Simulation summary

Si-N bond-breaking reaction in wet etching of silicon nitride by aqueous H3PO4 plus H3O⁺ (cluster model Si(NH2)3-NH2), 3 further explicit waters, etchant at 1 mol/L, its parts already together, associative path / ωB97M-V/C-PCM//B3LYP-D4 (remark: this method missed its lab check) / ΔGRC relative to isolated reactants (T = 25 °C) -44.3 kJ mol⁻¹ / Gibbs energy of activation Δ‡G for TS1 measured from the isolated reactants (formation of the Si-O bond, 25 °C) -32.9 kJ mol⁻¹ / free energy of intermediate 1 (adduct) at 25 °C with respect to the separated reactants -45.3 kJ mol⁻¹ / Gibbs free energy of TS2 (4 H transfers) relative to the separated reactants at 25 °C -22.6 kJ mol⁻¹ / free energy of adduct intermediate IM3 with respect to the isolated reactants at 25 °C -116.2 kJ mol⁻¹